Calculations on trigonal Cu2InO4Sc [P312] with r2SCAN meta-GGA (remark: doubtful: it includes the strain energy of another functional's geometry) yield an energy relative to the P-3m1 order of 16.56 meV/atom.

Calculations on trigonal Al2CNZr4 [P-31m] with DFT (PBE) (remark: doubtful: it includes the strain energy of another functional's geometry) yield an energy relative to the P-3m1 order of -17.38 meV/atom.

Calculations on Ti2CN [R-3m] with PET-OMat-S (machine-learned potential) yield an energy relative to the P-3m1 order of -22.70 meV/atom.

With DFT (PBE), we obtain for trigonal AlCTaZr [P3m1] (remark: doubtful) an energy relative to the P-3m1 order of -14.55 meV/atom.

With r2SCAN meta-GGA, we obtain for HfNbAlC [P63mc] (remark: doubtful) an energy relative to the P-3m1 order of -21.41 meV/atom.

With SCAN, we obtain for hexagonal AlCNbTi [P-6m2] (P-6m2 order with 0% unlike pairs) (remark: doubtful: it includes the strain energy of another functional's geometry) an energy relative to the P-3m1 order of 2.647 meV/atom.

Calculations on CaMgCl4 [C2/m] (C2/m order with 67% unlike pairs) with DFT-LDA (remark: doubtful: it includes the strain energy of another functional's geometry) yield an energy relative to the P-3m1 order of -13.18 meV/atom.

With rigid-ion Morse (force field), we obtain for rhombohedral MgO2Zn [R-3m] an energy relative to the P-3m1 order of -0.315 meV/atom.

Calculations on hexagonal Mg2O3Zn [P63/mmc] with r2SCAN+rVV10 (remark: doubtful: it includes the strain energy of another functional's geometry) yield an energy relative to the P-3m1 order of -2.035 meV/atom.

With DFT-LDA, we obtain for monoclinic LiSbTe2 [C2] an energy relative to the P-3m1 order of 26.06 meV/atom.